First-principles data

With r2SCAN+U, we obtain for V2SiO4 [Pmma] a maximum magnetic moment on an individual atom of 2.15 μ_B, a magnetisation μ_0M of 0.00 T and an energy of the lowest non-ferromagnetic order relative to the ferromagnetic state of -227 meV per magnetic atom.
Calculations on VCr2Si6 [I4/mmm] with r²SCAN yield a net spin moment of 0.0 Bohr magnetons per atom.
With r²SCAN, we obtain for ZrNb5 [P4/mmm] an atomic volume of 19 Å³/atom.
With r2SCAN+rVV10, we obtain for Y4Ta16Bi4Sb5O4 [Cmmm] a crystal density of 12.18 g cm⁻³, a cohesive energy per atom of 6.49 eV atom⁻¹ and a total density of states (TDOS) at E_F of 0.547 per eV per atom.